Calculated properties

Ge3Se4 (P3) by r2SCAN+rVV10 → atomic volume 26.6 Å^3/atom
Mn2CuAl (P4/mmm) by DFT-r2SCAN → atomic volume 13.7 Å^3/atom